DFT results

Task: estimate the G₀W₀@r2SCAN result for olivine dimagnesium silicate.
Answer: computed smallest direct gap from G0W0 with spin-orbit coupling 8.40 eV and computed G0W0+SOC direct–fundamental gap difference 0.00 eV

Q: What does G₀W₀@r2SCAN give for Mg<sub>2</sub>Al<sub>2</sub>S<sub>5</sub> [P-3m1, No. 164]?
A: The computed smallest direct gap from G0W0 with spin-orbit coupling is 4.04 eV and the computed G0W0+SOC direct–fundamental gap difference is 0.16 eV.

Q: What does G₀W₀@r2SCAN (with r2SCAN's spin-orbit coupling added) give for monoclinic double perovskite strontium yttrium niobate?
A: The computed smallest direct gap from G0W0 with spin-orbit coupling is 5.43 eV and the computed G0W0+SOC direct–fundamental gap difference is 0.02 eV.

Task: estimate the G₀W₀@r2SCAN (with r2SCAN's spin-orbit coupling added) result for Cd3Te2Se [Cmc21].
Answer: computed smallest direct gap from G0W0 with spin-orbit coupling 1.58 eV and computed G0W0+SOC direct–fundamental gap difference 0.00 eV

Task: estimate the G₀W₀@r2SCAN (with r2SCAN's spin-orbit coupling added) result for K<sub>2</sub>MgHfO<sub>4</sub> [P2/m, No. 10].
Answer: computed smallest direct gap from G0W0 with spin-orbit coupling 6.32 eV and computed G0W0+SOC direct–fundamental gap difference 0.00 eV

Task: estimate the G₀W₀@r2SCAN result for (NH<sub>4</sub>)<sub>2</sub>C<sub>4</sub>O<sub>6</sub>N<sub>8</sub>·2H<sub>2</sub>O [P-1, No. 2].
Answer: computed smallest direct gap from G0W0 with spin-orbit coupling 4.84 eV and computed G0W0+SOC direct–fundamental gap difference 0.26 eV

Q: What does G₀W₀@r2SCAN (with r2SCAN's spin-orbit coupling added) give for AlSiSe [R-3m, No. 166]?
A: The computed smallest direct gap from G0W0 with spin-orbit coupling is 2.86 eV and the computed G0W0+SOC direct–fundamental gap difference is 0.66 eV.

Task: estimate the G₀W₀@r2SCAN (with r2SCAN's spin-orbit coupling added) result for beta-plumbous oxide [Pbcm, No. 57].
Answer: computed smallest direct gap from G0W0 with spin-orbit coupling 3.22 eV and computed G0W0+SOC direct–fundamental gap difference 0.25 eV

Task: estimate the G₀W₀@r2SCAN (with r2SCAN's spin-orbit coupling added) result for gold(III) oxide chloride (AuOCl) [R-3, No. 148].
Answer: computed smallest direct gap from G0W0 with spin-orbit coupling 2.87 eV and computed G0W0+SOC direct–fundamental gap difference 0.20 eV

Q: What does G₀W₀@r2SCAN give for wurtzite AlN [P63mc]?
A: The computed smallest direct gap from G0W0 with spin-orbit coupling is 6.37 eV and the computed G0W0+SOC direct–fundamental gap difference is 0.00 eV.

Q: What does G₀W₀@r2SCAN (with r2SCAN's spin-orbit coupling added) give for mercury thioindate thiospinel?
A: The computed smallest direct gap from G0W0 with spin-orbit coupling is 1.81 eV and the computed G0W0+SOC direct–fundamental gap difference is 0.24 eV.

Task: estimate the G₀W₀@r2SCAN (with r2SCAN's spin-orbit coupling added) result for CsHgScTe<sub>3</sub> [Cmcm, No. 63].
Answer: computed smallest direct gap from G0W0 with spin-orbit coupling 1.70 eV and computed G0W0+SOC direct–fundamental gap difference 0.00 eV

Q: What does G₀W₀@r2SCAN (with r2SCAN's spin-orbit coupling added) give for ZnBe<sub>2</sub>Se<sub>3</sub> [Cc, No. 9]?
A: The computed smallest direct gap from G0W0 with spin-orbit coupling is 4.40 eV and the computed G0W0+SOC direct–fundamental gap difference is 0.38 eV.